Simulation summary

- AsDyTe (space group Pnma, #62): DFT (r2SCAN) conduction-band Fröhlich electron–phonon coupling constant 0.167, conduction-band polaron binding energy 3.1 meV, effective mass of the electron polaron 0.17 m_0, effective LO phonon energy ħω_LO 18 meV
- Ag2AlGaTe4 (space group I-4, #82): r²SCAN and r²SCAN+rVV10 (remark: signs depend on the cell's orientation) lattice contribution to the linear electro-optic coefficient r41 -0.66 pm/V, lattice contribution to the linear electro-optic coefficient r63 -0.31 pm/V, lattice contribution to the linear electro-optic coefficient r13 -0.05 pm/V, lattice contribution to the linear electro-optic coefficient r51 -0.11 pm/V
- Mg2TaVO6 (space group R3), at 600 K: r²SCAN+U single-grain lattice thermal conductivity κl (a axis, 100 nm grain) 2.9 W/m·K, single-grain lattice thermal conductivity κl (b axis, 100 nm grain) 2.9 W/m·K, phonon thermal conductivity in the c direction inside one 100 nm grain 2.5 W/m·K
- Ca6MnO8 (space group Fm-3m, #225), calculated at 300 K: r²SCAN+U cutoff frequency for 50% of the phonon heat transport in 100 nm grains 115 cm^-1, cutoff frequency for 90% of the phonon heat transport in 100 nm grains 279 cm^-1
- β-cadmium uranate, calculated at 600 K: DFT (r2SCAN) κ-weighted median phonon group velocity for transport along the most conductive direction 2.5 km s⁻¹, median heat-carrier lifetime in the most thermally conductive direction 3.4 ps
- GeTe4Zn2 (space group I-42m, #121): hybrid DFT (HSE06) ε_inf 8.65, index of refraction (n) 2.94, optical birefringence 0.070, normal-incidence reflectance below the band gap 0.243, electronic polarizability 36.3 Å³ per formula unit
- K2SnO3 (potassium stannate) (space group Pnma, #62): DFT (r2SCAN) ε_inf 2.94, ε_ionic 5.03, index of refraction (n) 1.71, optical birefringence 0.124, normal-incidence reflectance below the band gap 0.069, electronic polarizability 9.81 Å³ per formula unit
- CaHfO3 (space group R-3c): DFT (r2SCAN) (remark: has imaginary modes) min. phonon freq. (imag. as negative) -125 cm^-1, largest phonon frequency in the Brillouin zone 816 cm^-1
- Ag2GeO3 (silver metagermanate) (space group P212121, #19), calculated at 300 K: DFT (r2SCAN) third-order force as a percentage of the second-order force for classical thermal displacements 19, four-phonon percentage of the total scattering rate of heat-carrying phonons 12, Wigner coherence term as a percentage of total κL 28
- half-Heusler CuMgSn: PBEsol with spin–orbit coupling temperature coefficient of resistance (TCR) at 300 K 0.36 % per K, resistivity ρ at T = 77 K 0.93 micro-ohm cm, lowest 8 nm nanowire resistivity among the three axes at 300 K 18 micro-ohm cm, current-weighted MFP at 300 K 19 nm, transport relaxation time τtr (Drude model, 300 K) 18 fs, κel at 300 K from the Wiedemann–Franz relation 130 W/m·K
- LaAu2(SO4)4 (space group C2/m), at 300 K: DFT (r2SCAN) third-order force as a percentage of the second-order force for classical thermal displacements 13, four-phonon percentage of the total scattering rate of heat-carrying phonons 18, Wigner coherence term as a percentage of total κL 13
- LaO6RuSr2 (space group P21/c, #14), calculated at 300 K: DFT (r2SCAN) single-grain lattice thermal conductivity κl (a axis, 100 nm grain) 1.7 W/m·K, single-grain lattice thermal conductivity κl (b axis, 100 nm grain) 1.6 W/m·K, phonon thermal conductivity in the c direction inside one 100 nm grain 1.6 W/m·K
- δ-yttrium dihydride (space group Fm-3m, #225): DFT (r2SCAN) electron-phonon resistivity at 300 K 16 micro-ohm cm
- BiWSbO6 (space group C2): hybrid DFT (HSE06) ε_inf 5.00, index of refraction (n) 2.24, optical birefringence 0.071, normal-incidence reflectance below the band gap 0.146, electronic polarizability 17.4 Å³ per formula unit
- CsIO4 (cesium metaperiodate) (space group Pnma, #62): DFT (r2SCAN) average Cs vibrational frequency ωav 57 cm^-1, average I vibrational frequency ωav 223 cm^-1, average O vibrational frequency ωav 381 cm^-1
- CuIn5Se8 (space group P-42m, #111), calculated at 600 K: r²SCAN+rVV10 lattice thermal conductivity (kL) 1.5 W/m·K, lattice thermal conductivity κ_pure of isotopically pure material 1.5 W/m·K, lattice thermal conductivity at a grain size of 100 nm 1.1 W/m·K, phonon thermal diffusivity 0.99 mm²/s, CV per unit volume 1.49 MJ/(m³ K), heat-capacity-weighted mean anharmonic linewidth relative to frequency (%) 3.8